DFT results

the gas-phase dissociation InH3(NMe3)⁺ (in loosely held pieces) → InH3 + NMe3⁺ was studied in ωB97M-V//ωB97X-D3(BJ) (remark: not checked against measurements), where its fragmentation energy at 0 K equals 0.06 eV.
the gas-phase dissociation CF3CHO⁻ → CF3CO + H⁻ (parent molecule: trifluoroacetaldehyde) was studied in ωB97M-V//ωB97X-D3(BJ) (remark: not checked against measurements), where its fragmentation energy at 0 K equals 3.63 eV.
Within ωB97M-V//ωB97X-D3(BJ), the gas-phase dissociation InCl3(PMe3)⁻ → InCl2(PMe3) + Cl⁻ (remark: not checked against measurements) is found to have a fragmentation energy at 0 K of 1.81 eV.
gas-phase fragmentation of the InH⁻ anion to In⁻ and atomic H was studied in ωB97M-V//ωB97X-D3(BJ) (remark: not checked against measurements; an atom's spin-orbit lowering may be too small), where its fragmentation energy at 0 K equals 2.50 eV.
the gas-phase dissociation SnMe(OH)3⁺ → SnMe(OH)2⁺ + OH was studied in ωB97M-V//ωB97X-D3(BJ) (remark: not checked against measurements), where its fragmentation energy at 0 K equals 1.15 eV.
Within ωB97M-V//ωB97X-D3(BJ), the gas-phase dissociation RhI3⁺ (rearranged) → RhI2⁺ (rearranged) + I (remark: not checked against measurements; unsure, as CCSD(T) disagrees; includes a large, rough spin-orbit shift; a ground state's spin is unsure) is found to have a fragmentation energy at 0 K of 1.24 eV.
Within ωB97M-V//ωB97X-D3(BJ), the gas-phase fragmentation [C<sub>7</sub>F<sub>8</sub>]⁺ → [C<sub>6</sub>F<sub>5</sub>]⁺ + CF<sub>3</sub> (parent molecule: octafluorotoluene) (remark: not checked against measurements; a ground state's spin is unsure; spin-contaminated) is found to have a fragmentation energy at 0 K of 4.62 eV.
the gas-phase fragmentation of SiOFBr⁺ to Br⁺ and neutral SiOF was studied in ωB97M-V//ωB97X-D3(BJ) (remark: not checked against measurements), where its fragmentation energy at 0 K equals 4.47 eV.
the gas-phase dissociation Fe(CO)4(NCMe)⁺ → Fe(CO)3(NCMe) + CO⁺ (NCMe: acetonitrile) was studied in ωB97M-V//ωB97X-D3(BJ) (remark: not checked against measurements; the double hybrid and the other functionals disagree; far from the other functionals), where its fragmentation energy at 0 K equals 9.01 eV.
Within ωB97M-V//ωB97X-D3(BJ), the gas-phase dissociation CH2FCH2F⁻ (in loosely held pieces) → CH2F⁻ + CH2F (parent molecule: 1,2-difluoroethane) (remark: not checked against measurements; the ion is at best metastable; a dipole-bound anion wouldn't show in this basis) is found to have a fragmentation energy at 0 K of 2.97 eV.
the gas-phase fragmentation of precursor ion [PbOCl<sub>2</sub>]⁺ to rearranged product ion [PbOCl]⁺ by neutral loss of Cl was studied in ωB97M-V//ωB97X-D3(BJ) (remark: not checked against measurements), where its fragmentation energy at 0 K equals 0.06 eV.
the gas-phase dissociation Si(NHSiMe3)⁻ → Si⁻ + NHSiMe3 was studied in ωB97M-V//ωB97X-D3(BJ) (remark: not checked against measurements; a ground state's spin is unsure), where its fragmentation energy at 0 K equals 3.58 eV.
the gas-phase dissociation TiF4(C2H4)⁺ (in loosely held pieces) → TiF3(C2H4)⁺ + F was studied in ωB97M-V//ωB97X-D3(BJ) (remark: not checked against measurements), where its fragmentation energy at 0 K equals 3.03 eV.
Within ωB97M-V//ωB97X-D3(BJ), the gas-phase H-loss channel [W(O)H]⁺ → [WO]⁺ + H (remark: not checked against measurements) is found to have a fragmentation energy at 0 K of 2.80 eV.
Within ωB97M-V//ωB97X-D3(BJ), the gas-phase dissociation GeCpCl3⁺ → GeCl3 + Cp⁺ (remark: not checked against measurements) is found to have a fragmentation energy at 0 K of 2.33 eV.
Within ωB97M-V//ωB97X-D3(BJ), the gas-phase dissociation As(CF3)2⁺ (rearranged) → As(CF3) + CF3⁺ (remark: not checked against measurements) is found to have a fragmentation energy at 0 K of 2.51 eV.